DFT results

We ran r2SCAN with semicore states on an O atom (bonded to 1 In and 2 Ga at 1.87 to 2.11 Å) in amorphous indium gallium zinc oxide with an atomic ratio of In:Ga:Zn = 2:3:1 (undefected host, quenched structure no. 3) (remark: such values missed their lab check; a learned potential made the glass) and found that its ¹⁷O C_Q is 5.99 MHz.

We ran HSE06 on r2SCAN geometries on an O atom (bonded to 4 In; 2.75 Å from the defect) at an O vacancy holding two H (charge 0; as two H on metals; the missing O was bonded to 2 In and 1 Zn; nearest metals Zn at 1.9 Å, In at 2.2 Å, In at 2.4 Å, Zn at 3.2 Å and In at 3.4 Å) in In-Zn-O in the amorphous phase (In:Zn at. ratio 5:1) (remark: such values missed their lab check; a learned potential made the glass; the structure isn't a minimum in HSE06) and found that its ¹⁷O C_Q is 3.58 MHz.

We ran LAK on r2SCAN geometries on an O atom (bonded to 2 In, 1 Ga and 1 Zn; 3.94 Å from the defect) at an O vacancy with one H 2.7 Å away (charge -1; as H on metal; the missing O was bonded to 1 In and 3 Zn; the metals nearest to the vacant site are Zn at 1.6 Å, Zn at 1.8 Å, In at 2.0 Å, Zn at 2.2 Å and Zn at 3.1 Å) in amorphous indium gallium zinc oxide with an atomic ratio of In:Ga:Zn = 5:1:6 (remark: such values missed their lab check; a learned potential made the glass; it may ionize in a larger cell; metals trap two of the electrons, and in HSE06 such forms are almost never as stable as charge +1) and found that its ¹⁷O C_Q is 3.23 MHz.

When an O atom (bonded to 1 In, 1 Ga and 2 Zn at 1.95 to 2.26 Å) in amorphous indium gallium zinc oxide with an atomic ratio of In:Ga:Zn = 2:1:3 (undefected host, quenched structure no. 5) is calculated with r2SCAN with semicore states (remark: such values missed their lab check; a learned potential made the glass), the ¹⁷O C_Q is 2.40 MHz.

We ran r²SCAN on an O atom (bonded to 1 Ga and 3 Zn; 2.89 Å from the defect) at interstitial H (charge +1; as a hydroxyl; nearest metals Zn at 2.4 Å, Zn at 2.4 Å, Zn at 2.4 Å, Zn at 2.7 Å and Ga at 2.7 Å) in Ga-Zn-O in the amorphous phase (Ga:Zn at. ratio 1:1) (remark: such values missed their lab check; a learned potential made the glass) and found that its ¹⁷O C_Q is 3.61 MHz and its asymmetry parameter η of the electric field gradient tensor is 0.72.

When an O atom (neighbours Zn at 1.88 Å (which has 4 O), Zn at 1.89 Å (3 O), Zn at 1.95 Å (4 O), Zn at 2.09 Å (5 O); 2.82 Å from the defect) at interstitial H (charge -1; as H on metal; nearest metals Zn at 1.6 Å, Zn at 1.8 Å, Zn at 3.0 Å, Zn at 3.0 Å and Zn at 3.2 Å) in Ga-Zn-O in the amorphous phase (Ga:Zn at. ratio 1:5) is calculated with r²SCAN (remark: such values missed their lab check; a learned potential made the glass; usually not the lowest form at this charge), the ¹⁷O C_Q is 1.18 MHz and the asymmetry parameter η of the electric field gradient tensor is 0.53.

We ran r2SCAN with semicore states on an O atom (bonded to 2 In and 2 Ga at 1.83 to 2.59 Å) in amorphous indium gallium zinc oxide with an atomic ratio of In:Ga:Zn = 1:2:1 (undefected host, quenched structure no. 5) (remark: such values missed their lab check; a learned potential made the glass) and found that its ¹⁷O C_Q is 3.30 MHz.

When an O atom (of a hydroxyl; neighbours In at 2.09 Å (which has 5 O), In at 2.18 Å (5 O); H at 0.968 Å; 0.97 Å from the defect) at interstitial H (charge +1; as a hydroxyl; nearest metals In at 2.5 Å, In at 2.6 Å, Ga at 2.9 Å, In at 3.2 Å and In at 3.5 Å) in InGaZnO4 (amorphous, low density, 5.53 g/cm³) is calculated with LAK on r2SCAN geometries (remark: such values missed their lab check; a learned potential made the glass; the sign means little, as η is near 1), the ¹⁷O C_Q is -6.95 MHz and the asymmetry parameter η of the electric field gradient tensor is 0.81.

We ran HSE06 on r2SCAN geometries on an O atom (bonded to 2 Ga and 2 Zn; 3.99 Å from the defect) at interstitial H (charge +1; as a hydroxyl; nearest metals Zn at 2.4 Å, Zn at 2.5 Å, Ga at 2.6 Å, Zn at 2.7 Å and Ga at 3.4 Å) in Ga-Zn-O in the amorphous phase (Ga:Zn at. ratio 1:2) (remark: such values missed their lab check; a learned potential made the glass; includes a lasting rearrangement of the glass) and found that its ¹⁷O C_Q is -2.89 MHz.

When an O atom (bonded to 3 Ga; 2.84 Å from the defect) at an O vacancy holding one H (charge -1; as H on metal; the missing O was bonded to 2 Ga and 1 Zn; nearest metals Zn at 1.8 Å, Ga at 1.8 Å, Ga at 2.4 Å, Ga at 3.0 Å and Ga at 3.2 Å) in Ga-Zn-O in the amorphous phase (Ga:Zn at. ratio 2:1) is calculated with HSE06 on r2SCAN geometries (remark: such values missed their lab check; a learned potential made the glass; it may ionize in a larger cell; metals trap two of the electrons), the ¹⁷O C_Q is 5.93 MHz.

We ran r2SCAN with semicore states on an O atom (bonded to 2 Ga and 1 Zn at 1.82 to 2.03 Å) in amorphous indium gallium zinc oxide with an atomic ratio of In:Ga:Zn = 1:3:6 (undefected host, quenched structure no. 7) (remark: such values missed their lab check; a learned potential made the glass) and found that its ¹⁷O C_Q is 5.15 MHz.

When an O atom (bonded to 3 In and 1 Zn; 3.00 Å from the defect) at interstitial H (charge +1; as a hydroxyl; nearest metals Zn at 2.4 Å, Ga at 2.5 Å, Zn at 2.5 Å, In at 2.9 Å and In at 3.1 Å) in amorphous In-Ga-Zn oxide (In:Ga:Zn = 3:2:1) is calculated with LAK on r2SCAN geometries (remark: such values missed their lab check; a learned potential made the glass; the sign means little, as η is near 1), the ¹⁷O C_Q is -2.20 MHz.

We ran HSE06 on r2SCAN geometries on an O atom (bonded to 1 In and 3 Zn; 3.98 Å from the defect) at interstitial H (charge +1; as a hydroxyl; nearest metals Zn at 2.3 Å, Zn at 2.4 Å, Zn at 2.5 Å, In at 2.6 Å and Zn at 2.7 Å) in In-Zn-O in the amorphous phase (In:Zn at. ratio 1:2) (remark: such values missed their lab check; a learned potential made the glass; includes a lasting rearrangement of the glass) and found that its ¹⁷O C_Q is -1.69 MHz.

When an O atom (bonded to 3 Ga; 3.56 Å from the defect) at an O vacancy holding two H (charge +2; as one H on metal and a hydroxyl; the missing O was bonded to 3 Ga; nearest metals Ga at 1.8 Å, Ga at 1.8 Å, Ga at 2.5 Å, Ga at 3.3 Å and Ga at 3.4 Å) in Ga-Zn-O in the amorphous phase (Ga:Zn at. ratio 5:1) is calculated with LAK on r2SCAN geometries (remark: such values missed their lab check; a learned potential made the glass), the ¹⁷O C_Q is 4.09 MHz.

When an O atom (bonded to 2 In and 1 Zn at 1.92 to 2.14 Å) in amorphous indium gallium zinc oxide with an atomic ratio of In:Ga:Zn = 2:1:2 (undefected host, quenched structure no. 6) is calculated with LAK on r2SCAN geometries (remark: such values missed their lab check; a learned potential made the glass), the ¹⁷O C_Q is 4.19 MHz.

When an O atom (bonded to 3 Ga at 1.87 to 1.90 Å) in amorphous Ga2O3 (defect-free, quenched sample 5) is calculated with LAK on r2SCAN geometries (remark: such values missed their lab check; a learned potential made the glass), the ¹⁷O C_Q is 5.80 MHz.

We ran LAK on r2SCAN geometries on an O atom (bonded to 1 In and 3 Zn at 1.98 to 2.20 Å) (the lower in coupling of 2 such) in In-Zn-O in the amorphous phase (In:Zn at. ratio 1:3) (undefected host, quenched structure no. 7) (remark: such values missed their lab check; a learned potential made the glass) and found that its ¹⁷O C_Q is -1.61 MHz.

We ran r²SCAN on an O atom (bonded to 1 In, 1 Ga and 2 Zn; 3.82 Å from the defect) at an O vacancy holding one H (charge +1; as H on metal; the missing O was bonded to 2 Ga and 2 Zn; nearest metals Ga at 1.8 Å, Ga at 1.9 Å, Zn at 2.5 Å, Zn at 2.7 Å and Zn at 3.3 Å) in amorphous In-Ga-Zn oxide (In:Ga:Zn = 1:1:4) (remark: such values missed their lab check; a learned potential made the glass; includes a lasting rearrangement of the glass) and found that its ¹⁷O C_Q is -3.59 MHz and its asymmetry parameter η of the electric field gradient tensor is 0.20.

When an O atom (bonded to 1 Ga and 2 Zn; to 1 Ga and 3 Zn without the defect; 1.65 Å from the defect) at interstitial H (charge +1; as a hydroxyl; nearest metals Zn at 2.4 Å, Zn at 2.6 Å, Zn at 2.8 Å, Ga at 2.9 Å and In at 3.0 Å) in amorphous indium gallium zinc oxide with an atomic ratio of In:Ga:Zn = 1:1:2 is calculated with r²SCAN (remark: such values missed their lab check; a learned potential made the glass; includes a lasting rearrangement of the glass; the sign means little, as η is near 1), the ¹⁷O C_Q is 2.92 MHz and the asymmetry parameter η of the electric field gradient tensor is 0.99.

We ran HSE06 on r2SCAN geometries on an O atom (bonded to 1 Ga and 2 Zn; to 1 Ga and 3 Zn without the defect; 2.16 Å from the defect) at interstitial H (charge -1; as a hydroxyl; nearest metals Zn at 2.4 Å, Zn at 2.4 Å, Zn at 2.4 Å, Ga at 2.6 Å and In at 2.7 Å) in amorphous indium gallium zinc oxide with an atomic ratio of In:Ga:Zn = 1:3:2 (remark: such values missed their lab check; a learned potential made the glass; metals trap two of the electrons, and in HSE06 such forms are almost never as stable as charge +1; includes a lasting rearrangement of the glass) and found that its ¹⁷O C_Q is 4.56 MHz.

We ran r²SCAN on an O atom (bonded to 1 In, 1 Ga and 1 Zn; 3.48 Å from the defect) at an O vacancy holding one H (charge -1; as H on metal; the missing O was bonded to 3 Ga; nearest metals Ga at 1.6 Å, Ga at 1.7 Å, Ga at 2.1 Å, Ga at 3.4 Å and Ga at 3.5 Å) in amorphous indium gallium zinc oxide with an atomic ratio of In:Ga:Zn = 1:4:1 (remark: such values missed their lab check; a learned potential made the glass; metals trap two of the electrons, and in HSE06 such forms are almost never as stable as charge +1) and found that its ¹⁷O C_Q is 5.35 MHz and its asymmetry parameter η of the electric field gradient tensor is 0.38.

When an O atom (bonded to 3 In and 2 Zn; to 2 In and 1 Zn without the defect; 3.65 Å from the defect) at interstitial H (charge -1; as a hydroxyl; nearest metals In at 2.6 Å, In at 2.7 Å, In at 3.2 Å, In at 3.2 Å and In at 3.4 Å) in In-Zn-O in the amorphous phase (In:Zn at. ratio 1:1) is calculated with r²SCAN (remark: such values missed their lab check; a learned potential made the glass; it may ionize in a larger cell; metals trap two of the electrons, and in HSE06 such forms are almost never as stable as charge +1), the ¹⁷O C_Q is 2.59 MHz and the asymmetry parameter η of the electric field gradient tensor is 0.40.

When an O atom (bonded to 1 In and 2 Ga; 3.60 Å from the defect) at interstitial H (charge -1; as H on metal; nearest metals Ga at 1.6 Å, In at 2.5 Å, Ga at 2.7 Å, Ga at 2.8 Å and In at 3.5 Å) in amorphous In-Ga oxide (In:Ga = 1:2) is calculated with LAK on r2SCAN geometries (remark: such values missed their lab check; a learned potential made the glass; usually not the lowest form at this charge; includes a lasting rearrangement of the glass), the ¹⁷O C_Q is 4.43 MHz.

We ran r²SCAN on an O atom (bonded to 4 Zn; 2.88 Å from the defect) at an O vacancy with one H 4.0 Å away (charge -1; as H on metal; the missing O was bonded to 4 Zn; the metals nearest to the vacant site are In at 1.9 Å, Zn at 2.0 Å, Zn at 2.0 Å, Zn at 2.0 Å and In at 3.2 Å) in In-Zn-O in the amorphous phase (In:Zn at. ratio 1:5) (remark: such values missed their lab check; a learned potential made the glass; it may ionize in a larger cell; metals trap two of the electrons, and in HSE06 such forms are almost never as stable as charge +1) and found that its ¹⁷O C_Q is -1.65 MHz and its asymmetry parameter η of the electric field gradient tensor is 0.82.

When an O atom (bonded to 2 In and 1 Ga; 3.66 Å from the defect) at an O vacancy (charge +2; the missing O was bonded to 1 In and 2 Ga; nearest metals Ga at 2.2 Å, Ga at 2.3 Å, In at 2.5 Å, Ga at 2.8 Å and Ga at 3.6 Å) in amorphous In-Ga oxide (In:Ga = 1:1) is calculated with LAK on r2SCAN geometries (remark: such values missed their lab check; a learned potential made the glass), the ¹⁷O C_Q is 4.43 MHz.

When an O atom (bonded to 2 In and 1 Ga; 2.97 Å from the defect) at an O vacancy (charge 0; the missing O was bonded to 3 In and 1 Zn; nearest metals In at 1.9 Å, In at 2.2 Å, Zn at 2.5 Å, In at 2.6 Å and Ga at 3.2 Å) in amorphous indium gallium zinc oxide with an atomic ratio of In:Ga:Zn = 4:1:1 is calculated with r²SCAN (remark: such values missed their lab check; a learned potential made the glass), the ¹⁷O C_Q is 3.87 MHz and the asymmetry parameter η of the electric field gradient tensor is 0.47.

When an O atom (bonded to 4 In; 3.36 Å from the defect) at interstitial H (charge -1; as H on metal; nearest metals In at 1.8 Å, In at 1.9 Å, In at 3.1 Å, In at 3.3 Å and Ga at 3.4 Å) in amorphous indium gallium zinc oxide with an atomic ratio of In:Ga:Zn = 3:1:1 is calculated with HSE06 on r2SCAN geometries (remark: such values missed their lab check; a learned potential made the glass; usually not the lowest form at this charge), the ¹⁷O C_Q is 2.95 MHz.

When an O atom (bonded to 2 In and 2 Ga; 2.70 Å from the defect) at an O vacancy holding one H (charge -1; as H on metal; the missing O was bonded to 1 In and 2 Ga; nearest metals In at 1.5 Å, Ga at 2.1 Å, Ga at 2.1 Å, In at 3.2 Å and Ga at 3.4 Å) in In-Ga-O in the amorphous phase (In:Ga at. ratio 2:1) is calculated with HSE06 on r2SCAN geometries (remark: such values missed their lab check; a learned potential made the glass; the structure isn't a minimum in HSE06; it may ionize in a larger cell; metals trap two of the electrons, and in HSE06 such forms are almost never as stable as charge +1), the ¹⁷O C_Q is 1.73 MHz.